Q: What does DFT-PBEsol give for La2MnGa6 (space group Fm-3m)?
A: The density of states within about 0.2 eV of the Fermi energy is 0.337 states/eV per atom, the degree of spin polarisation around EF is 5.36 %, the G_VRH is 47.79 GPa, the modulus of elasticity (Hill average) is 120.4 GPa, the second-order elastic constant C11 is 179.4 GPa and the second-order elastic constant C12 is 35.39 GPa.

Task: estimate the DFT-PBEsol result for Ti2Mo2CN (space group Imm2).
Answer: density of states within about 0.2 eV of the Fermi energy 0.739 states/eV per atom

Task: estimate the DFT (r2SCAN) result for HfTiN2 (space group Pmmn).
Answer: density of states within about 0.2 eV of the Fermi energy 0.350 states/eV per atom

Q: What does DFT-PBE give for FeB-type HfSi(001) surface (10.5 Å film)?
A: The density of states within about 0.2 eV of the Fermi energy is 0.622 states/eV per atom.

Q: What does rev-vdW-DF2 give for a nanosheet of Sn2CuO3 (space group P4/nmm) (2 layers)?
A: The density of states within about 0.2 eV of the Fermi energy is 0.207 states/eV per atom.

Q: What does DFT-PBEsol give for the (100) surface of HfNi2Si2 (space group I4/mmm) (7.4 Å film)?
A: The density of states within about 0.2 eV of the Fermi energy is 0.825 states/eV per atom.

Task: estimate the BLYP result for orthorhombic PtSi (space group Pnma).
Answer: density of states within about 0.2 eV of the Fermi energy 0.223 states/eV per atom

Task: estimate the DFT (LDA) result for rock-salt CdO(001) surface (7.0 Å film).
Answer: density of states within about 0.2 eV of the Fermi energy 0.066 states/eV per atom

Q: What does DFT-PBEsol give for vacancy-ordered double perovskite Cs2WCl6(111) surface (space group Fm-3m) (12.2 Å film) (remark: doubtful: the average over energy may be far from the value at the Fermi level itself, and can even change the other way)?
A: The density of states within about 0.2 eV of the Fermi energy is 1.507 states/eV per atom.

Task: estimate the DFT-PBE result for rutile-type IrO2(001) surface (9.5 Å film).
Answer: density of states within about 0.2 eV of the Fermi energy 0.661 states/eV per atom

Q: What does revPBE give for the (110) surface of Cu4Zn (space group I4/m) (12.3 Å film)?
A: The density of states within about 0.2 eV of the Fermi energy is 0.306 states/eV per atom.

Q: What does DFT-PBE give for CoPd(11-20) surface (space group R-3m) (5.4 Å film)?
A: The density of states within about 0.2 eV of the Fermi energy is 1.286 states/eV per atom, the degree of spin polarisation around EF is -78.14 % and the maximum local spin moment is 2.031 μ_B.

Q: What does DFT-PBEsol give for In(101) surface (space group I4/mmm) (13.8 Å film)?
A: The density of states within about 0.2 eV of the Fermi energy is 0.533 states/eV per atom.

Q: What does DFT (LDA) give for beta-brass (CuZn) (space group Pm-3m)?
A: The density of states within about 0.2 eV of the Fermi energy is 0.243 states/eV per atom and the mean magnitude of the group velocity on the Fermi surface is 13.60 10⁵ m/s.

Q: What does r2SCAN+D4 give for L12 Ag3In(111) surface (9.8 Å film)?
A: The density of states within about 0.2 eV of the Fermi energy is 0.413 states/eV per atom.

Q: What does PBE+D3(BJ) give for 2H-TaS2 (space group P63/mmc)?
A: The density of states within about 0.2 eV of the Fermi energy is 0.742 states/eV per atom.

Task: estimate the RPBE result for IrPdSi2(100) surface (space group Pmn2_1) (8.7 Å film).
Answer: density of states within about 0.2 eV of the Fermi energy 0.415 states/eV per atom

Q: What does DFT-PBEsol give for a film, in (001) orientation, of Fe (about 10 Å thick, with Co for the outermost Fe)?
A: The density of states within about 0.2 eV of the Fermi energy is 0.999 states/eV per atom, the degree of spin polarisation around EF is -13.25 % and the maximum local spin moment is 2.535 μ_B.

Q: What does DFT-PBE give for TiNiSi2(100) surface (space group Pmn2_1) (3.8 Å film)?
A: The density of states within about 0.2 eV of the Fermi energy is 0.635 states/eV per atom.

Task: estimate the DFT-PBE result for the (110) surface of B2 CoTi (space group Pm-3m) (4.2 Å film) (remark: doubtful).
Answer: density of states within about 0.2 eV of the Fermi energy 0.985 states/eV per atom

Q: What does WC give for rutile-type MoO2?
A: The density of states within about 0.2 eV of the Fermi energy is 0.331 states/eV per atom.

Q: What does DFT-PBE give for a film, in (001) orientation, of PbBi (about 13 Å thick, with Sn for the outermost Pb) (remark: doubtful)?
A: The density of states within about 0.2 eV of the Fermi energy is 0.634 states/eV per atom.

Task: estimate the DFT (r2SCAN) result for the (100) surface of NbSiAs (space group P4/nmm) (7.0 Å film).
Answer: density of states within about 0.2 eV of the Fermi energy 0.524 states/eV per atom

Task: estimate the DFT (LDA) result for a sheet of B2CTe (space group R3m) (2 layers).
Answer: density of states within about 0.2 eV of the Fermi energy 0.252 states/eV per atom

Q: What does DFT-PBE give for TiCrC2(11-20) surface (space group R-3m) (8.8 Å film) (remark: doubtful)?
A: The density of states within about 0.2 eV of the Fermi energy is 0.457 states/eV per atom.

Task: estimate the DFT-PBEsol result for MnSiSb2(11-20) surface (space group P3m1) (6.0 Å film).
Answer: density of states within about 0.2 eV of the Fermi energy 0.433 states/eV per atom, degree of spin polarisation around EF 37.34 % and maximum local spin moment 3.783 μ_B

Task: estimate the vdW-DF-C09 result for a nanosheet of HfSTe (space group P3m1) (2 layers).
Answer: density of states within about 0.2 eV of the Fermi energy 0.216 states/eV per atom

Task: estimate the DFT-PBEsol result for Pd(111) surface (space group Fm-3m) (17.9 Å film).
Answer: density of states within about 0.2 eV of the Fermi energy 2.207 states/eV per atom

Q: What does revPBE give for the (100) surface of HfTiN (space group Cmmm) (7.0 Å film)?
A: The density of states within about 0.2 eV of the Fermi energy is 0.707 states/eV per atom.

Q: What does DFT (r2SCAN) give for TaW(010) surface (space group Cmme) (11.5 Å film)?
A: The density of states within about 0.2 eV of the Fermi energy is 0.782 states/eV per atom.

Q: What does r2SCAN+rVV10 give for WMoN2(11-20) surface (space group P-6m2) (4.3 Å film)?
A: The density of states within about 0.2 eV of the Fermi energy is 0.602 states/eV per atom.

Task: estimate the optB88-vdW result for YCI (space group C2/m).
Answer: density of states within about 0.2 eV of the Fermi energy 0.306 states/eV per atom